Calculated properties

cotunnite-type calcium hydride in Pnma, Lu_{Ca} defect, 1-in-8 replacement
functional: PBEsol
remark: doubtful
total magnetic moment per cell: 0.172 μ_B
maximum atom-resolved spin moment: 0.011 μ_B

lanthanum aluminate in I4/mcm, Pb_{Al} defect, 1-in-8 replacement
functional: SevenNet-0 (machine-learned potential)
substitutional energy: 8.42 eV

intermetallic Pt2Ga3 in P-3m1, Cd_{Ga} defect (6-fold site), doped with 11.1% cadmium
functional: r²SCAN
N(E) within ~0.4 eV of E_F: 0.230 states/eV per atom

Ti2WNiSi4 (titanium tungsten nickel silicide) in Pm
functional: RPBE
calculated VBM–CBM gap: 0.00 eV

Cd2HgZnTe4 in P3m1, Bi substituting for Te (next to 3 Hg and 1 Zn), 1 in 16
functional: LDA
remark: doubtful
total magnetic moment per cell: 0.401 μ_B
maximum atom-resolved spin moment: 0.140 μ_B

Cu4SbAs in P4mm, Ge_{As} defect, 1-in-4 replacement
functional: AM05
remark: doubtful: it includes the strain energy of another functional's geometry
substitutional energy: 0.03 eV

TiTa2Si6 in C222, (001) surface, 19.7 Å film
functional: PET-OMAD-S (machine-learned potential)
surface energy γ: 2.35 J/m2

intermetallic Pd3In, (100) surface slab, ~8 Å thick ({110} of the parent tetragonal lattice), outermost In replaced by Mg
functional: PBE
calculated VBM–CBM gap: 0.00 eV

nickel subsulfide, (10-11) surface slab, thickness of about 8 Å, with substitution of the outermost Ni by V
functional: r²SCAN
WF: 3.76 eV

t-zirconia(100) surface, t_film = 3.6 Å
functional: PBEsol
electron affinity: 2.70 eV
experiment: ZrO2 (phase not stated): electron affinity 2.5 eV

TiZrHf2Sr4O12 in P4/m
functional: HSE06
remark: doubtful: it includes the strain energy of another functional's geometry
ΔE_mix vs. P4/mbm Sr2HfZrO6 and P4/mbm Sr2HfTiO6: 4.763 meV per atom

intermetallic SrPtIn2(001) surface in Cmcm, t_film = 8.0 Å
functional: PBEsol
remark: doubtful
N(E) within ~0.2 eV of E_F: 0.792 states/eV per atom